ScTi3S6 (space group P-1) by DFT (r2SCAN) -> K0 66 GPa
Ho5Ni2Sb (space group I4/mcm) by DFT (r2SCAN) -> K0 70 GPa
Mn3TiSe6 (space group R3) by DFT (r2SCAN) -> K0 69 GPa
CrV2O4 (space group I41/a) by r2SCAN+U -> K0 157 GPa